DFT results

Q: What does LAK give for ordered In0.25Ga0.5Al0.25As (#160) (uniaxially strained by -1% along [0001])?
A: The calculated smallest direct gap is 0.908 eV.

Task: estimate the GLLB-SC result for 4H-silicon carbide (#186) (under biaxial strain of +2% in the (0001) plane, other dimensions fixed).
Answer: directionally averaged hole effective mass (harmonic mean) 0.518 m_e
When unstrained SiC (4H, P63mc) is measured, the hole mass is 1 m_e (density-of-states).

Task: estimate the SevenNet-l3i5 (machine-learned potential) result for ordered Al0.5In0.5P (#123).
Answer: formation energy from the elements -0.10 eV atom⁻¹

Task: estimate the DFT-PBE result for Ta2NbV3N6 (#174) (remark: doubtful: the average over energy may be far from the value at the Fermi level itself, and can even change the other way).
Answer: DOS near EF (about ±0.4 eV) 0.243 states/eV per atom